{"compound": "GaInZnO4", "space_group": "R3m", "system": "K_In defect, ordered model, charge -2", "method": "r2SCAN", "displacement of K from the lattice site [Å]": 0.11}